Calculated properties

Formula & System & Method & Dipole moment μ [D] & Lowest harmonic vibrational frequency [cm⁻¹] \\
\hline
gaseous BeCl2 & from the crystal with space group Ibam, 2 formula units per primitive cell & rev-vdW-DF2 & 0.00 & 234 \\